Computed values

formula; symmetry; case; theory; remark; result
wurtzite AlN; P63mc; Ge on Al's site next to O on N's site, charge +1, spin 1/2, about Cs symmetry, nucleus: Al with 4 N at 1.87 to 1.90 Å, 6.31 Å from the atom with the most spin, mean of 2 alike; HSE06; this charge is never the stable one; "²⁷Al quadrupolar coupling constant 2.05 MHz; η_EFG 0.10; Voronoi spin population of the atom 0.002 electrons"
corundum (Al2O3); -; complex formed by a Hf atom occupying an Al lattice site and a Zn atom occupying an Al lattice site, charge -1, spin 1/2, about C1 symmetry, nucleus: Al with 6 O at 1.81 to 2.00 Å, 3.27 Å from the atom with the most spin; r²SCAN on HSE06 geometries; -; "²⁷Al quadrupolar coupling constant -3.68 MHz; Voronoi spin population of the atom 0.006 electrons"